First-principles data

| crystal | case | method | remark | result |
|---|---|---|---|---|
| Ru(CO) adsorbed on Ru/Si-terminated CsCl-type RuSi(110) precovered with 8.2 SiCl per nm² | 0.97 nm² surface supercell | rev-vdW-DF2 | this method missed its lab check on clean surfaces; the layer rearranges into a higher form than its reference, and a lower one may exist; the layer has a lower arrangement that the search missed; the search may have missed a lower arrangement of the layer; the layer is metastable | E_f (vs. Ru(s), CH₄(g), H₂O(g), H₂(g)) -0.79 eV; adsorption energy difference from the bare surface (positive if weaker) -3.38 eV |
| CHNH₂* on Al/Cu-terminated η2-CuAl(001), Miller indices in the b < c < a setting | - | RPBE//rev-vdW-DF2 | the same calculation in rev-vdW-DF2 missed its lab check | reaction energy to form it from the gases CH₄, NH₃ and H₂ 1.58 eV |
| an O vacancy near the interface of HfO2 on Ga-terminated GaAs(001) | 2.3 Å into the amorphous HfO2 from interface 2, the lower cation-terminated (001) face of GaAs against HfO2, at a site bonded to 3 Hf, Fermi level at the VBM of GaAs, against O2 molecules | HSE06 | one site in one model; the defect moves or rebonds away from this site; not converged with the cell's size; a lower structure may be missing; not checked against measurements | E^f (q = +2) 1.95 eV |
| O atom adsorbed on Rh(211) at a CO precoverage of 9.4 nm⁻² | 1.07 nm² surface supercell | rev-vdW-DF2 | this method missed its lab check on clean surfaces | energy of formation from H₂O(g) and H₂(g) 0.96 eV; adsorption energy difference from the bare surface (positive if weaker) 0.87 eV |
| HCO on Mo(321) with 9.0 preadsorbed CO per nm² | 1.11 nm² surface supercell | optB88-vdW//rev-vdW-DF2 | the same calculation in rev-vdW-DF2 missed its lab check on clean surfaces; the layer rearranges into a higher form than its reference, and a lower one may exist; the layer has a lower arrangement that the search missed; the search may have missed a lower arrangement of the layer | reaction energy to form it from the gases CH₄, H₂O and H₂ 0.64 eV; adsorption energy difference from the bare surface (positive if weaker) 0.48 eV |
| O interstitial in an amorphous Ga-Zn mixed oxide (Ga:Zn = 5:1 by moles of metal) | where the defect of charge 0 is a peroxide species, first O coordinated to Ga at 1.98 Å and Zn at 2.02 Å, second to Ga at 1.89 Å and Zn at 2.06 Å, EF at the bottom of the conduction band, with respect to 1/2 O₂ | HISS | a learned potential made the glass; not checked against measurements, and a related check on crystals missed; one site in one model | defect formation energy E^f[X^q] for q = -2 -3.27 eV |
| CH3CHOH adsorbed on Ru(0001) precovered with 2.9 PF3 per nm² | 1.02 nm² cell | optB88-vdW//rev-vdW-DF2 | the same calculation in rev-vdW-DF2 missed its lab check on clean surfaces | reaction energy to form it from the gases CH₄, H₂O and H₂ 1.12 eV; adsorption energy difference from the bare surface (positive if weaker) -0.14 eV |
| CH3C(CH)C(CH2)CH3 adsorbed on Al/Ru-terminated RuAl(110) | - | r2SCAN+rVV10//rev-vdW-DF2 | the same calculation in rev-vdW-DF2 missed its lab check; the slab's lower magnetic state isn't used | energy of formation from CH₄(g) and H₂(g) 4.54 eV |
| CH₃CH(CH₂)CH₃ on the Al-terminated (101̄1) surface of Ni₂Al₃ | - | r2SCAN+rVV10//rev-vdW-DF2 | the same calculation in rev-vdW-DF2 missed its lab check | energy of formation from CH₄(g) and H₂(g) 1.81 eV |
| an O vacancy near the interface of monoclinic ZrO2(001) on amorphous SiO2 | 0.6 Å into the amorphous SiO2 from interface 2, at a site bonded to 1 Si + 1 Zr, Fermi level at the VBM of monoclinic ZrO2, against O2 molecules | r²SCAN | one site in one model; not checked against measurements | E^f (q = +1) 3.14 eV; E^f (q = 0) 5.69 eV; E^f (q = -1) 9.84 eV |
| single arsenic vacancy near the interface of fully strained In₀.₅Al₀.₅As on (001)-oriented In₀.₅Ga₀.₅As | 0.7 Å into the In0.5Ga0.5As from interface 1, at a site bonded to 1 Al + 1 Ga + 2 In, Fermi level at the VBM of In0.5Ga0.5As, against grey As | HSE06 | one site in one model; the defect moves or rebonds away from this site; not converged with the cell's size; not checked against measurements | E^f (q = -3) 6.08 eV |
| H adatom on Si-terminated RhSi(011) (MnP type, b < a < c setting) with 18.9 F nm⁻² preadsorbed | 1.58 nm² surface supercell | RPBE//rev-vdW-DF2 | the same calculation in rev-vdW-DF2 missed its lab check on clean surfaces; the surface itself rearranges; the layer rearranges into a lower form than its reference; an adsorbed state may be short-lived; may include a further rebuilding of the surface | E_f [reference species: H₂(g)] 3.71 eV; adsorption energy difference from the bare surface (positive if weaker) 3.93 eV |